Computed values

HSE run on monoclinic hafnium oxide (P21/c, no. 14), O-site P, 4-fold Hf-coordinated O site, mean distance 2.20 Å, total magnetic moment 0 μB for q = +5 and 1 μB for q = +4, metastable configuration for q = +5 (remark: it has rearranged away from the named sites; one charge is never the lowest (negative U); an unsure charge correction; one vibration describes it poorly; the host also self-traps holes; such barriers missed their lab check, and real ones can be far lower) finished: classical hole trapping barrier from configuration-coordinate potential energy curves, defect charge +4 before capture = 0.01 eV, Marcus hole-capture barrier, q = +4 = 0.00 eV